Computed values

At the r2SCAN level, ordered K<sub>0.5</sub>Li<sub>0.5</sub>CaPO<sub>4</sub> [No. 147] shows a magnetic moment of 0.00 μB/atom.